Simulation summary

Formula & Symmetry & Case & Method & Remark & Result \\
\hline
clean (010) facet of α-MoO$_3$ & - & ligand transfer O* + COF2 → O-COF* + F*, which hands F to a top Mo atom (originally bonded to 6 O), periodic surface cell, 1.29 nm² in area & rev-vdW-DF2//r²SCAN+rVV10 & not checked against measurements; the slab may be too thin & adsorption energy before reaction (negative if bound) -0.18 eV; reaction energy (from the separated reactants to the product) 0.27 eV; reaction energy (from the separated reactants to the product, at the best site found) 0.08 eV \\
indium gallium zinc oxide & R3m & indium-site gold (AuIn) & HSE06 & spin-orbit coupling matters here, and is left out; less sure for a partly filled d or f shell; the host's gap may be too narrow & transition level above valence band (0/-1) 2.80 eV; transition level below conduction band (0/-1) 0.23 eV \\
slab model of the monoclinic ZrO$_2$ (110) surface (P21/c, free-standing, 3 cation layers) & - & without adsorbed species & HSE06 on r²SCAN+rVV10 geometries & this method missed its lab check; the k-mesh can miss a band edge & ionisation energy (from the bulk band edge, face with the higher vacuum level) 6.73 eV; ionisation energy (from the bulk band edge, face with the lower vacuum level) 6.61 eV \\
amorphous SiO2 with 4.1 OH per nm² & - & reaction O-H* + MoO2Cl2 → O-MoO2Cl* + HCl at a full inhibitor layer of butyl(dimethylamino)dimethylsilane (bound by SiMe2(nBu)(NMe2) + H* → SiC6H15* + C2H7N; 2.1 per nm²), 1.45 nm² cell, gas at 10 Pa & transition-state theory on optB88-vdW//r²SCAN+rVV10 & not checked against measurements; one patch of a glass that a learned potential made; the slab has a lower form; with estimated vibrations & Arrhenius activation energy of the reaction from the adsorbed state (400 °C) 0.91 eV; log10 of the rate constant of the reaction from the adsorbed state in s⁻¹ (400 °C) 5.5; log10 of the reverse rate constant in s⁻¹ (400 °C) 10.4; log10 of the reaction probability per collision (400 °C) -7.0 \\
amorphous HfO$_2$ surface with an OH density of 6.7 nm⁻² & - & reaction [C4H12NSi]* + Ru(tmm)(CO)3 → [C4H12NSi]Ru(tmm)(CO)2* + CO (Ru(tmm)(CO)3 = tricarbonyl(trimethylenemethane)ruthenium) at a full inhibitor layer of bis(dimethylamino)dimethylsilane (bound by SiMe2(NMe2)2 + H* → SiC4H12N* + C2H7N; 1.7 per nm²), less one molecule per cell,, 1.19 nm² surface unit cell, gas-phase pressure of 10 Pa & transition-state theory on ωB97M-V//r²SCAN+rVV10 & not checked against measurements; an unconfirmed saddle; one patch of a glass that a learned potential made; with estimated vibrations & log10 of the rate constant of the reaction from the adsorbed state in s⁻¹ (250 °C) -10.8 \\
elementary step CH$_2$NC(CH$_3$)NC* + * → CHNC(CH$_3$)NC* + H* on Ru(0001) & - & - & RPBE//rev-vdW-DF2 & not checked against measurements & reaction energy (each species adsorbed separately) -0.25 eV \\
GaN(0001) with every outermost Ga atom capped, 75% by OH and 25% by H$_2$O & - & butanethiol adsorbed, 1.05 nm² of surface per supercell & r²SCAN+rVV10 & the polar slab has an unscreened field; the slab has a lower form & change in the cell's dipole moment on adsorption (positive if its positive end points outward) -0.02 e Å; zero-point correction to the adsorption energy 0.04 eV; harmonic entropy of adsorption (250 °C, 1 bar) -176 J/(mol K) \\
aqueous conversion of [Cu(C2O4)(H2O)4] (octahedral, doublet, ligand bound by 2 carboxyl O) to [Cu(C2O4)(H2O)2] (square planar, doublet, ligand bound by 2 carboxyl O) & - & balanced by liquid water; ligand, in any protonation state: oxalate & LC-ωPBE-D3(BJ)/SMD//B3LYP-D4 with no outer waters & not checked against measurements & standard Gibbs energy change at 25 °C -5.3 kJ/mol \\
CH3NCNCH3 adsorbed on Si-terminated CoSi2(111) precovered with 5.4 Cl per nm² & - & 1.12 nm² cell & rev-vdW-DF2 & this method missed its lab check on clean surfaces; the surface itself rearranges; the layer has a lower arrangement that the search missed & adsorption energy (negative if bound) -3.32 eV; change in adsorption energy from the clean surface (positive if weaker) -0.88 eV \\
NO adsorbed on Mo(111) & - & - & r²SCAN+rVV10//rev-vdW-DF2 & the same calculation in rev-vdW-DF2 missed its lab check on binding energies & harmonic free energy of adsorption at 10 Pa (200 °C) -2.37 eV; harmonic free energy of adsorption at 10 Pa (300 °C) -2.12 eV; harmonic free energy of adsorption at 10 Pa (400 °C) -1.86 eV \\
diamond cubic Si & Fd-3m & As on Si's site next to interstitial C, charge 0, spin 1/2, about Cs symmetry, nucleus: Si with 4 Si at 2.32 to 2.36 Å, 3.32 Å from the atom with the most spin, mean of 2 alike & PBEsol on HSE06 geometries & sensitive to the k-mesh & net spin on the atom (in its Voronoi cell) 0.033 electrons \\
β-ZrF4(100) & - & reaction Zr* + 4 F* + 4 SiCl4(g) → Zr vacancy + ZrCl4(g) + 4 SiFCl3(g) at a top Zr atom (originally bonded to 6 F), 1.54 nm² cell & r²SCAN+rVV10 & this method missed its lab check on which materials etch & overall reaction energy per atom removed 2.06 eV \\